Calculated properties

amorphous InGaZnO4 of low density (5.24 g/cm³), Zn atom (bonded to 4 O; 3.10 Å from the defect) at interstitial H (charge -1; as a hydroxyl; nearest metals Zn at 2.5 Å, In at 2.7 Å, In at 2.7 Å, Zn at 3.1 Å and In at 3.3 Å) by LAK on r2SCAN geometries (remark: such values missed their lab check; a learned potential made the glass; it may ionize in a larger cell; metals trap two of the electrons, and in HSE06 such forms are almost never as stable as charge +1; includes a lasting rearrangement of the glass) -> quadrupole coupling C_Q of ⁶⁷Zn 22.5 MHz